| formula | symmetry | theory | density of states within about 0.2 eV of the Fermi energy [states/eV per atom] |
|---|---|---|---|
| Nb2CSe2 | R-3m, no. 166 | rev-vdW-DF2 | 0.221 |
| Au4Bi3Sb (gold bismuth antimonide) | I4/mmm, no. 139 | r2SCAN | 0.480 |